Calculated properties

- 6.25 cat.% La-doped tetragonal (P42/nmc) HfO$_{2}$ with charge-compensating vacancies on 1.56% of the oxygen sites and the dopants filling consecutive cation planes perpendicular to the c axis of the polar phase, stress-free, Hf30La2O63 cell: HSE06 on r2SCAN+rVV10 geometries (remark: not checked against measurements; the tetragonal cell is distorted, and is tetragonal only on average) calculated band gap (counting any defect levels) 5.85 eV
- non-crystalline In–Ga–Zn oxide with [In]:[Ga]:[Zn] = 2:1:1, O atom (bonded to 3 In and 1 Zn; 3.78 Å from the defect) at an O vacancy (charge +2; the missing O was bonded to 4 In; nearest metals In at 2.1 Å, In at 2.2 Å, In at 2.6 Å, In at 2.9 Å and In at 3.5 Å): r²SCAN (remark: such values missed their lab check; a learned potential made the glass) quadrupole coupling C_Q of ¹⁷O -3.19 MHz, field-gradient asymmetry η 0.38
- amorphous SiO$_{2}$ with 4.1 OH/nm², reaction Ru(tmm)(CO)3 → Ru(tmm)(CO)2* + CO (Ru(tmm)(CO)3 = tricarbonyl(trimethylenemethane)ruthenium) at a full inhibitor layer of butyltrihydroxysilane (bound by Si(nBu)(OH)3 + H* → SiC4H11O2* + H2O; 2.8 per nm²), 1.45 nm² cell: HSE06-D3(BJ)//r2SCAN+rVV10 (remark: not checked against measurements; from a constrained structure, not a true saddle; one patch of a glass that a learned potential made; the slab has a lower form) transition-state energy (relative to the separated reactants) 2.78 eV, activation barrier (from the adsorbed state) 3.45 eV, shift of the transition-state energy by the inhibitor (inhibited less uninhibited surface, each at its best site) 1.83 eV
- adsorbed SO$_{2}$ on clean anatase-TiO$_{2}$(101), coverage 0.86 per nm², intact: rev-vdW-DF2//r2SCAN+rVV10 (remark: not checked against measurements) adsorption energy (negative if bound) -0.75 eV
- C2H5C5H4 overlayer on Al–Co-terminated CoAl(110), 0.91 nm² cell: r2SCAN+rVV10//rev-vdW-DF2 (remark: not checked against measurements; the slab's lower magnetic state isn't used) mean formation energy per adsorbate (1.1 per nm², against CH4(g) and H2(g)) 6.33 eV, mean formation energy per adsorbate (2.2 per nm², against CH4(g) and H2(g)) 6.30 eV
- gas-phase ion-pair formation e⁻ + TaO(OMe) → Ta(OMe)⁺ + O⁻ + e⁻: CCSD(T)//ωB97X-D3(BJ) (remark: not checked against measurements; a ground state's spin is unsure) thermochemical threshold energy at 0 K 13.45 eV
- Mo native oxide, modeled as a-MoO$_{3}$ with 4.1 OH/nm², tetrakis(dimethylamido)hafnium adsorbed on a full inhibitor layer of acetic acid (bound by AcOH + OH* → C2H3O2* + H2O; 4.1 per nm²), 1.46 nm² cell: HSE06-D3(BJ)//r2SCAN+rVV10 (remark: not checked against measurements; a structure isn't fully relaxed; includes a rearrangement of the surface; one patch of a glass that a learned potential made; the reference layer relaxed to a lower form) molecular adsorption energy (negative if bound) -1.63 eV
- F in bcc W at the Σ = 3 symmetric tilt boundary, GB plane (111), rotation axis [1-10], most stable site, one solute atom per 0.70 nm²: r²SCAN shortest F-W distance from the solute 2.25 Å, Bader charge of the F solute -0.82 e, Voronoi volume of the F solute 12.7 Å³